Computed values

* Ru(CH$_3$C(O)CHC(CH$_2$)O)* → Ru* + CH$_3$C(O)CHC(CH$_2$)O* on Ru(0001): RPBE//rev-vdW-DF2 E$_{TS}$ − E$_{IS}$, with the adsorbed reactant as initial state 0.55 eV
* splitting of chemisorbed Mo(CH$_3$NCH$_2$) into a molybdenum adatom and adsorbed CH$_3$NCH$_2$ on Mo(111): rev-vdW-DF2 (remark: this method missed its lab check) E$_{TS}$ − E$_{IS}$, with the adsorbed reactant as initial state 0.65 eV